First-principles data

Bi3 N1 Sr5 in I4/mcm, #140, point defect V_{N} by the study of a defect in DD-RSH-CAM (in r2SCAN+rVV10's lattice) → DD-RSH-CAM energy separation between the deepest nitrogen vacancy level and the closer band edge 0.41 eV, depth of the defect donor level below the conduction band edge (DD-RSH-CAM functional) 0.23 eV